First-principles data

| Formula | Space group | Theory | Remark | E_form [eV atom⁻¹] |
|---|---|---|---|---|
| VRh2Sn | I4/mmm | PET-OMat-S (machine-learned potential) | - | -0.40 |
| LiScTe4 | P21/c | DFT-PBE | doubtful: it includes the strain energy of another functional's geometry | -0.72 |
| Ti2SnGeO8 | P-1 | MACE-MPA-0 (machine-learned potential) | - | -2.45 |
| Mg2HfZrTi2O10 | Cm | DFT-r2SCAN | - | -3.45 |